| Crystal | Symmetry | System | experiment | Functional | Resistivity ρ at 300 K [μΩ cm] |
|---|---|---|---|---|---|
| face-centered cubic Al | - | +1.5% biaxial strain in the (001) plane, other dimensions held | unstrained Al (Fm-3m): resistivity = 2.82 μΩ cm (bulk) | DFT-r2SCAN | 2.4 |
| rock-salt TiC | Fm-3m | +3.38% shear strain between [110] and [001] | unstrained TiC (Fm-3m): resistivity = 52 μΩ cm | DFT-r2SCAN | 12.3 |
| AlB2-type LuB2 | - | - | - | DFT-PBEsol | 9.5 |
| Mo2W | No. 164 | - | - | DFT-PBEsol | 5.4 |